{"compound": "Tl2PtI5", "space_group": "Fmmm", "method": "r2SCAN+rVV10", "plasma energy ħω_p [eV]": 2.27, "rms electron group velocity at EF [×10⁵ m/s]": 11.0, "product of electrical resistivity ρ and carrier mean free path λ [×10⁻¹⁶ Ω m²]": 105, "minimum plasma frequency [eV]": 0.07, "maximum plasma frequency [eV]": 3.93, "electrical resistivity times electron mean free path (ρ·λ) for transport along the best axis [×10⁻¹⁶ Ω m²]": 35.2}